Simulation summary

When LaAuAl3 (I4mm, #107) is calculated with DFT-r2SCAN, the magnetic moment is 0.00 Bohr magnetons per atom.

We ran r2SCAN+rVV10 on CoMnS2 (Pmc2_1, #26) and found that its highest magnetic moment on any atom is 4.05 μB, its saturation magnetic polarisation Js is 0.30 T and its energy change from FM to the most stable non-FM ordering is -230 meV per magnetic atom.

We ran DFT-r2SCAN on LiSr2ScSi2 (Pmc2_1, #26) and found that its heat of formation is -0.54 eV per atom.

When Ta2CCl2 (R-3m, #166) (spin polarization neglected) is calculated with r2SCAN+rVV10, the V/N is 15.7 Å³/atom.